DFT results

We ran DFT-r2SCAN on CN₂Na₇ (space group C2/m) and found that its density ρ is 1.36 g cm⁻³, its formation energy ΔEcp relative to the most competing phases is 18 meV atom⁻¹, its cohesive energy of the solid is 2.74 eV atom⁻¹ and its Fermi-level density of states is 0.22 per eV per atom.
We ran DFT-r2SCAN on CoGeZr (space group P6̄2m) and found that its density ρ is 7.88 g cm⁻³, its formation energy ΔEcp relative to the most competing phases is 12 meV atom⁻¹, its cohesive energy of the solid is 5.44 eV atom⁻¹ and its Fermi-level density of states is 0.37 per eV per atom.
We ran DFT-r2SCAN on O₁₂Sc₆W (space group R3̄) and found that its density ρ is 4.95 g cm⁻³, its formation energy ΔEcp relative to the most competing phases is 74 meV atom⁻¹ and its cohesive energy of the solid is 6.96 eV atom⁻¹.
When Ge₃La₅N (space group P6₃/mcm) is calculated with DFT-r2SCAN, the density ρ is 6.41 g cm⁻³, the formation energy ΔEcp relative to the most competing phases is 28 meV atom⁻¹, the cohesive energy of the solid is 5.08 eV atom⁻¹ and the Fermi-level density of states is 0.12 per eV per atom.
When AgIr₂Te₄ (space group P3̄m1) is calculated with r2SCAN+rVV10, the density ρ is 10.18 g cm⁻³, the formation energy ΔEcp relative to the most competing phases is 93 meV atom⁻¹, the cohesive energy of the solid is 4.25 eV atom⁻¹ and the Fermi-level density of states is 0.34 per eV per atom.
When Be₂Ni₂P (space group P3m1) is calculated with DFT-r2SCAN, the density ρ is 5.39 g cm⁻³, the cohesive energy of the solid is 4.49 eV atom⁻¹ and the Fermi-level density of states is 0.225 per eV per atom.
We ran DFT-PBEsol on InLaTe (space group P4/nmm) and found that its density ρ is 7.13 g cm⁻³, its formation energy ΔEcp relative to the most competing phases is 112 meV atom⁻¹ and its Fermi-level density of states is 0.74 per eV per atom.
When Ba₅Bi₃La₁₉S₂₉ (space group P1) is calculated with DFT-r2SCAN, the density ρ is 5.53 g cm⁻³, the formation energy ΔEcp relative to the most competing phases is 49 meV atom⁻¹ and the cohesive energy of the solid is 5.50 eV atom⁻¹.
When Cl₆Na₃Nd (space group R3) is calculated with r2SCAN+rVV10, the density ρ is 2.69 g cm⁻³ and the formation energy ΔEcp relative to the most competing phases is 46 meV atom⁻¹.
When CsO₂Y (space group P6₃/mmc) is calculated with r2SCAN+rVV10, the density ρ is 5.79 g cm⁻³, the formation energy ΔEcp relative to the most competing phases is -61 meV atom⁻¹ and the cohesive energy of the solid is 5.68 eV atom⁻¹.
We ran r2SCAN+rVV10 on As₄PdSe₈Tl₂ (space group P1̄) and found that its density ρ is 5.99 g cm⁻³, its formation energy ΔEcp relative to the most competing phases is 25 meV atom⁻¹ and its cohesive energy of the solid is 3.10 eV atom⁻¹.
When C₅Ti₂V₄ (space group R3̄m) is calculated with DFT-r2SCAN, the density ρ is 5.50 g cm⁻³, the formation energy ΔEcp relative to the most competing phases is 66 meV atom⁻¹, the cohesive energy of the solid is 6.71 eV atom⁻¹ and the Fermi-level density of states is 0.40 per eV per atom.
When Tl2InGaTe4 (space group P4/nbm) is calculated with r2SCAN+rVV10, the density ρ is 7.20 g cm⁻³, the formation energy ΔEcp relative to the most competing phases is 6 meV atom⁻¹ and the cohesive energy of the solid is 3.00 eV atom⁻¹.
When Hg₂PdSc (space group Fm3̄m) is calculated with DFT-r2SCAN, the density ρ is 12.15 g cm⁻³, the formation energy ΔEcp relative to the most competing phases is 88 meV atom⁻¹, the cohesive energy of the solid is 2.72 eV atom⁻¹ and the Fermi-level density of states is 0.58 per eV per atom.
We ran r2SCAN+D4 on Al₃HO₆Pt₂ (space group P3̄m1) and found that its density ρ is 8.38 g cm⁻³, its formation energy ΔEcp relative to the most competing phases is 14 meV atom⁻¹ and its Fermi-level density of states is 0.08 per eV per atom.
When TaON (space group Pca21) is calculated with rev-vdW-DF2, the density ρ is 11.17 g cm⁻³ and the formation energy ΔEcp relative to the most competing phases is 55 meV atom⁻¹.